r2SCAN meta-GGA gives the GaP (111) surface (space group No. 216) (18.9 Å slab with stepped termination, surface cell a = 7.71 Å, b = 7.71 Å, γ = 60°, one of its two surfaces, P site at depth 1.17 Å from the outermost atom) (remark: may depend on the slab's thickness) a partial charge from Bader analysis of -0.89 e and a closest P-Ga contact of 2.39 angstrom.

HSE06 hybrid DFT gives a nearest-neighbor C$_{\mathrm{O}}$–Ga$_{\mathrm{Zr}}$ pair in monoclinic ZrO$_{2}$ (charge 0, spin 1/2, on the O site with 3 Zr at a mean 2.09 Å, about C1 symmetry, nucleus: Zr with 7 O at 2.04 to 2.35 Å, 3.32 Å from the atom with the most spin) (remark: this charge is never the stable one) an e²qQ/h (⁹¹Zr) of 33.9 MHz, a η$_{Q}$ of 0.41, a Voronoi spin population of the atom of 0.011 electrons, a site-projected net spin of s character (PAW sphere) of 0.002 electrons, a PAW-sphere p spin population of the atom of 0.001 electrons and a d contribution to the site's PAW-sphere spin magnetisation of 0.008 electrons.

optB86b-vdW on r2SCAN geometries gives Au migration by the vacancy mechanism in Ru2Al3 (space group I4/mmm) (starting from Au on Al's site and a vacancy of Al, whose lowest pair has Au moved to Ru's site) (remark: the same calculation in r2SCAN missed its lab check; an upper bound) an activation energy for diffusion with a frozen-in vacancy concentration of 0.74 eV.

RPBE on rescaled r2SCAN geometries gives the Ni_Mo + C_i defect complex in Mo (space group No. 229) (108-site cell, d$_{pair}$ = 3.59 Å, 2 host neighbors in common, CN(C–Mo) = 6) (remark: not checked against measurements; the interaction reaches far, so further shells and periodic images may matter) a pair binding energy (positive when binding is favorable) of 0.131 eV.

rev-vdW-DF2 gives the band of the wag of SiH2 bonded to C and Si (mixed with the rock of CH3 bonded to Si; Si-C stretch of CH3 bonded to Si; one mode per cell) at the reacting site after the step SiH3CH3(g) → SiH2CH3* + H* (at the two atoms of one dimer (bare Si and bare Si)) on clean Si$_{0.25}$Ge$_{0.75}$(001) (2 × 1) (cell area 2.5 nm²) (remark: the product may have lower forms) a harmonic wavenumber of 649 1/cm.

rev-vdW-DF2//r2SCAN+rVV10 gives the reaction HCl(g) → Cl(surface) + 1/2 H2(g) on initially bare Si(111), with adatoms and rest atoms (2×2), after adsorbing 10.4 Cl per nm² (1.53 nm² cell) (remark: r2SCAN+rVV10 missed its lab check on metals; a rebuilt layer, which a real surface needn't reach) a coverage-averaged reaction energy, 0 → this coverage of -1.45 eV.

HSE06-D3(BJ)//r2SCAN+rVV10 gives the reaction O-AlMe2* + H2O → O-AlMe(OH)* + CH4 (co-reactant's ligand exchange; following O-H* + AlMe3 → O-AlMe2* + CH4; the grafted Al is bonded to one O and one OH of the surface) on hydroxylated hexagonal La2O3(0001), with 10.0 OH per nm² (1.20 nm² cell) (remark: r2SCAN+rVV10 missed its lab check on barriers; a higher saddle may lie on the way; the barrier may be largely the molecule's release from another site) an E$_{a}$ from the adsorbed state of 1.24 eV, a relative energy of the transition state (zero = separated reactants) of 0.22 eV and a reverse barrier from the adsorbed products of 1.95 eV.

HISS predicts that a vanadium dopant on an Al site in zinc-blende AlAs (space group No. 216) (μ$_{tot}$(q = 0) = 2 μB, μ$_{tot}$(q = -1) = 3 μB) (remark: this method missed its lab check) has a (0/-1) thermodynamic transition level above the valence band edge of 1.63 eV and a (0/-1) thermodynamic transition level below the conduction band edge of 0.75 eV.

PBE0-D3(BJ) on r2SCAN+rVV10 geometries gives one He atom in amorphous GeO$_{2}$ network (remark: not checked against measurements; a learned potential made the glass) an energy of solution at the energetically preferred site (w.r.t. the free gas, negative means bound, median of 5 model cells) of -0.04 eV.

r2SCAN meta-GGA gives a threefold-coordinated Ge atom with one dangling bond and three Ge neighbours, near the interface between SiO$_{2}$ and Ge(001) (1.1 Å into the Ge from interface 2, total charge +1, reaction: Ge-H + H in a bond of the channel → bare Ge + H2) (remark: one path at one site in one model; only H's modes are counted; not checked against measurements) a ZPE correction to the forward barrier (H) of -0.061 eV, a ΔE$_{ZPE}$‡ (forward, D) of -0.043 eV, a zero-point energy correction to the reverse barrier for hydrogen of 0.001 eV, a zero-point energy correction to the reverse barrier for deuterium of 0.001 eV, a ZPE correction to ΔE$_{rxn}$ with ordinary hydrogen (protium) of -0.062 eV and a ΔE$_{ZPE}$ (reaction, D) of -0.044 eV.

LAK on r2SCAN geometries predicts that an O atom (bonded to 2 Ga and 1 Zn at 1.82 to 1.95 Å) in amorphous oxide with a metal composition of In:Ga:Zn = 2:1:3 (non-defective cell, melt-quench realization 4) (remark: such values missed their lab check; a learned potential made the glass) has a ¹⁷O QCC (C_Q) of -4.94 MHz.

DD-PBE0 on r2SCAN geometries predicts that W_i in amorphous GeS$_{2}$ (charge state +4, E$_{F}$ at midgap, averaged over the lowest-energy site of each cell) (remark: not checked against measurements; a learned potential made the glass; the guest binds to a flaw of the glass in some cells) has an E$_{sol}$ (ref. free W atom) of -3.17 eV.

PBEsol ΔSCF on HSE06 geometries predicts that a Ga atom (bonded to 3 N at 1.98 to 2.00 Å; 0.0 Å from the defect's centre; 0.8 Å into the GaN from the interface at the Ga face (0001) of GaN) at a Ga dangling bond (backed by three N) (charge 0; spin moment 1 μB; 0.8 Å into the GaN from the interface at the Ga face (0001) of GaN) in a stack of Al$_{2}$SiO$_{5}$ on (0001)-oriented GaN (remark: atoms' shifts narrowly missed their lab check; one small model of the interface) has a Ga 2p ΔBE (initial-state part, ref. mean BE inside GaN without the defect) of -0.04 eV and a contribution of final-state effects to the gallium 2p XPS peak shift from the mean position inside the GaN without the defect of -0.15 eV.

r2SCAN meta-GGA predicts that an O atom (bonded to 4 Zn; 3.48 Å from the defect) at interstitial H (charge -1; as a hydroxyl; nearest metals Zn at 2.4 Å, Zn at 2.5 Å, Zn at 2.5 Å, Zn at 2.8 Å and Zn at 3.1 Å) in amorphous oxide of Ga and Zn in the atomic ratio 1:5 (remark: not checked against measurements; a learned potential made the glass; it may ionize in a larger cell; metals trap two of the electrons, and in HSE06 such forms are almost never as stable as charge +1; without the cell's charged background, about 0.2 eV higher per unit of positive charge; with the core hole its sign may differ) has an initial-state oxygen 1s core-electron binding energy minus its mean value in the film without defects of -0.31 eV and an initial-state O 1s core-level shift (CLS) from the same atom's binding energy in the pristine structure of -0.20 eV.

harmonic transition-state theory on RPBE//rev-vdW-DF2 gives the reaction HCOOH* → CHOH* + O* on Ru(10-15) precovered with 1.2 chd per nm² (1.69 nm² cell, chd: 1,3-cyclohexadiene) a log10 k$_{fwd}$ (s⁻¹) at 200 °C of 5.5, a log10 k$_{fwd}$ (s⁻¹) at 300 °C of 6.8, a log10 k$_{fwd}$ (s⁻¹) at 400 °C of 7.7 and a log10 of the reverse rate coefficient in s⁻¹ per surface site at 300 °C, for unit coverages of the reacting species of -0.7.

optB88-vdW//rev-vdW-DF2 predicts that adsorbed RuCl2(CO)3 on Al/Ru-terminated RuAl(110) (remark: the same calculation in rev-vdW-DF2 missed its lab check on binding energies) has a ΔG$_{ads}$ (harmonic approximation, 200 °C, 10 Pa) of -3.16 eV, a ΔG$_{ads}$ (harmonic approximation, 300 °C, 10 Pa) of -2.84 eV and a ΔG$_{ads}$ (harmonic approximation, 400 °C, 10 Pa) of -2.53 eV.

optB86b-vdW on r2SCAN geometries gives vacancy-mediated Re diffusion in Ti$_{3}$SiC$_{2}$ (space group No. 194) (occupying the Si lattice site, associated with a missing Si atom) (remark: not checked against measurements) a solute–vacancy binding energy (positive = attractive) of 0.06 eV.

r2SCAN ΔSCF on r2SCAN+rVV10 geometries gives a surface O atom (bonded to 2 Hf, and to Hf of the adsorbate; accepting an H bond from O; 0.4 Å below the adsorbate-free surface's top heavy atom) beside intact adsorbed HfCl4 on monoclinic HfO$_{2}$(001) after amination, with bridge-bonded NH$_{2}$ at 3.8 nm⁻² and bridge-bonded OH at 3.8 nm⁻² (at a coverage of 0.95/nm²) (remark: its lab check passed, but had no case like this; the surface is metastable, as it has a lower form) a binding energy E$_{b}$ of the oxygen 1s level with respect to the vacuum level of the surface without adsorbates (calibrated to one measured line) of 535.04 eV, an oxygen 1s core-electron binding energy shift (ΔCEBE) from the same level in the substrate of 0.33 eV, a ΔBE_initial(O 1s) vs. substrate peak of 0.25 eV and an O 1s final-state shift vs. the substrate line of 0.08 eV.

r2SCAN meta-GGA gives missing O atom near the interface of a HfO$_{2}$ film on Ge(001) (0.4 Å into the amorphous HfO2 from interface 1, the upper (001) face of Ge against HfO2, total charge +2, reaction: H in the O vacancy + H on a nearby anion → the vacancy + H2) (remark: one path at one site in one model; not checked against measurements) an activation energy of the forward reaction of 1.74 eV, a back-reaction barrier, E$_{b}$,rev of 0.94 eV and an energy of reaction (final minus initial state) of 0.79 eV.

DFT (PBEsol) gives a single W adatom at a close-packed step of V(110) (remark: the same calculation in r2SCAN+rVV10 missed its lab check on metal adatoms; the adatom is metastable, as it's lower once it enters or rearranges the surface) an E$_{ads}$(step foot) relative to the gas-phase atom (negative = exothermic) of -8.269 eV.

r2SCAN+rVV10 with PBEsol's Born charges and ε∞ gives Mg-alloyed rock-salt BaO containing 2 Mg in place of Ba per 16 formula units (one SQS configuration, stress-free cell, SG Cm, axes ordered a ≤ b ≤ c (pseudocubic), single domain, 0 K, fixed strain) (remark: this method missed its lab check) a Tr(ε$_{static}$)/3 of 26.6, an ε$_{a}$(0) of 26.7, a static κ along the b axis of 26.7 and a c-axis static dielectric constant of 26.4.

r2SCAN with half a core hole gives the O atom (of those within 4 Å) whose 1s level changes most at an O vacancy (charge 0) in amorphous oxide of In and Zn in the atomic ratio 1:2 (remark: such values missed their lab check; a learned potential made the glass; some sites may ionize in a larger cell; some sites aren't minima in HSE06; some sites include a lasting rearrangement of the glass) an O K-edge NEXAFS centroid shift scatter (1σ, N = 26 sites) of 0.18 eV, a mean O K-edge XAS centroid shift for the 8 sites bonded to 2 In and 2 Zn, relative to the same atom in the defect-free structure of -0.13 eV, a mean O K-edge XAS centroid shift for the 3 sites bonded to 1 In and 2 Zn, relative to the same atom in the defect-free structure of 0.09 eV and a mean O K-edge XAS centroid shift for the 9 sites bonded to 1 In and 3 Zn, relative to the same atom in the defect-free structure of -0.08 eV.

B3LYP-D4/C-PCM gives NH$_{3}$-facilitated water attack on cluster-modeled SiGe (GeH$_{2}$(OH)-SiH$_{3}$) with Ge-Si bond rupture in an aqueous medium (direct mechanism with no adduct intermediate, 3 additional explicit waters, etchant concentration 1 mol/L) (remark: this method missed its lab check; ωB97M-V's barriers for Ge and SiGe are far above those from measured etch rates) a free energy rise between the two structures that determine the ωB97M-V barrier (25 °C) of 136.3 kJ mol⁻¹.

r2SCAN on r2SCAN+rVV10 geometries gives an O atom (in C7H9MgO3; bonded to 2 O) of the adsorbed product of the step O-Mg(EtCp)* + O3 → O-Mg(EtCpO3)* (earlier: Mg(EtCp)2 binds at O-H and loses EtCp as EtCpH) on (101) face of alpha-cristobalite SiO$_{2}$ carrying 4.9 hydroxyls per square nanometre as single silanols (at a coverage of 0.61/nm²) (remark: the product may have lower forms) an atoms-in-molecules (AIM) charge on O in the ground state of -0.07 e.